{"compound": "PbPdTh", "space_group": "F-43m, cubic", "system": "Va_Th⁰ center, 24-atom simulation cell", "method": "r2SCAN+rVV10+SOC", "calculated energy gap between occupied and unoccupied states [eV]": 0.000}
{"compound": "TaTe4", "space_group": "C2/c, monoclinic", "system": "Er_Ta center, substituted fraction x = 1/6", "method": "PBEsol", "calculated energy gap between occupied and unoccupied states [eV]": 0.000}
{"compound": "GaB2P2Sb", "space_group": "P3m1, trigonal", "system": "Va_Ga⁰ center, 24-atom simulation cell", "method": "r2SCAN", "calculated energy gap between occupied and unoccupied states [eV]": 0.000}
{"compound": "CaSrSi", "space_group": "P31m, trigonal", "method": "r2SCAN", "calculated energy gap between occupied and unoccupied states [eV]": 0.089}